First-principles data

At the PBEsol level, antisite disorder in Cr3Si (Pm-3n) (long-range order parameter 0.75, where 1 is ordered and 0 random, begun with parallel moments) shows a mean absolute value of the on-site magnetic moments mi of 0.00 Bohr magnetons and a maximum magnitude of the on-site magnetic moment of 0.02 Bohr magnetons. According to LDA on PBEsol geometries, antisite disorder in TiSi (Pnma) (long-range order parameter 0.90, where 1 is ordered and 0 random, begun with parallel moments) (remark: relaxed without spin) has a mean absolute value of the on-site magnetic moments mi of 0.00 Bohr magnetons and a maximum magnitude of the on-site magnetic moment of 0.00 Bohr magnetons. According to PBEsol, anti-site disordering in CoSi (cobalt monosilicide) (P213) (LRO parameter η = 0.75 (η = 1 perfectly ordered, η = 0 random), spins initialized parallel) has a mean absolute value of the on-site magnetic moments mi of 0.08 Bohr magnetons and a maximum magnitude of the on-site magnetic moment of 1.39 Bohr magnetons. At the PBEsol level, amorphous Ni2Si (melt-quenched, begun with parallel moments) (remark: a learned potential made the glass) shows a mean absolute magnetic moment per atom of 0.00 Bohr magnetons and a maximum local moment size of 0.00 Bohr magnetons. At the PBEsol level, anti-site disordering in CoAl (cobalt monoaluminide) (Pm-3m) (LRO parameter η = 0.00 (η = 1 perfectly ordered, η = 0 random), spins initialized parallel) (remark: the lattice partly rebuilt itself on relaxing; a cell changed shape, which a film might not allow) shows a mean absolute value of the on-site magnetic moments mi of 0.27 Bohr magnetons and a maximum magnitude of the on-site magnetic moment of 1.42 Bohr magnetons. At the r²SCAN on PBEsol geometries level, Ni randomly substituted for Si in Ni3Si (trinickel silicide) (Pm-3m) (5.8 per 100 lattice sites, i.e. 23% of the Si sublattice, ferromagnetic initialization) (remark: this functional tends to overestimate metals' moments) shows a mean absolute value of the on-site magnetic moments mi of 0.26 Bohr magnetons and a maximum magnitude of the on-site magnetic moment of 0.91 Bohr magnetons. According to PBEsol, a random distribution of interstitial carbon in CoSi2 (cobalt disilicide) (Fm-3m) (12.1 per 100 lattice sites, begun on the site that a DFT search chose, begun with parallel moments) (remark: the interstitials may not be on their most stable site; many defects may have changed form on relaxing; some light atoms bonded to each other; not fully relaxed) has a mean absolute value of the on-site magnetic moments mi of 0.00 Bohr magnetons and a maximum magnitude of the on-site magnetic moment of 0.00 Bohr magnetons.